Computed values

According to rev-vdW-DF2//r2SCAN+rVV10, the etch step (*O)SiF3 + CHF3(g) → *OCHF2 + SiF4(g) (CHF3 breaking the last Si-O back bond; once the site has reacted with 2 HF) on amorphous SiO2 with 4.1 × 10¹⁴ F atoms/cm² (scission of the 1.60 Å bond at the Si with starting bonds Si-F 1.56, 1.57, 1.57 Å and Si-O 1.60 Å, in-plane cell area 1.45 nm²) (remark: not checked against measurements; one patch of a glass that a learned potential made; one site of one small amorphous model; the surface is metastable, as it has a lower form) has a binding energy of the reactant to the surface (negative if bound) of -0.27 eV, a reaction energy from separated reactants to separated products of -0.03 eV, an energy of reaction for the most favourable site examined, with reactants and products at infinite separation of -0.16 eV and an E(adsorbed products) − E(separated reactants) of -0.24 eV.